Computed values

We ran DFT-r2SCAN on (Be, Ge)-codoped w-GaN with Be on 25% and Ge on 25% of cation sites (fully relaxed, single Ga₂₄Be₁₂Ge₁₂N₄₈ SQS) (remark: the same calculation in r2SCAN+rVV10 missed its lab check) and found that its ε∞ perpendicular to c is 5.26 and its electronic contribution-only relative permittivity ε∞,33, 3 ∥ c is 5.42.
We ran DFT (LDA) on wurtzite ZnO with Zr on 4.17% of the cation sites and compensating vacancies on 4.17% of the cation sites (stress-free, one quasi-random Zn44Zr2O48 cell) (remark: the same calculation in r2SCAN+rVV10 missed its lab check) and found that its ε∞ perpendicular to c is 4.85 and its electronic contribution-only relative permittivity ε∞,33, 3 ∥ c is 4.92.
We ran DFT-r2SCAN on wz-GaN with a cation-site Cr concentration of 8.33% (fully relaxed, single Ga₄₄Cr₄N₄₈ SQS) (remark: the same calculation in r2SCAN+rVV10 missed its lab check; the gap is narrow, which makes responses unsure) and found that its ε∞ perpendicular to c is 6.12 and its electronic contribution-only relative permittivity ε∞,33, 3 ∥ c is 6.49.
When (Be, Si)-codoped w-GaN with Be on 4.17% and Si on 4.17% of cation sites (fully relaxed, single Ga₄₄Be₂Si₂N₄₈ SQS) is calculated with DFT-HSE06 (remark: the same calculation in r2SCAN+rVV10 missed its lab check), the ε∞ perpendicular to c is 5.02 and the electronic contribution-only relative permittivity ε∞,33, 3 ∥ c is 5.16.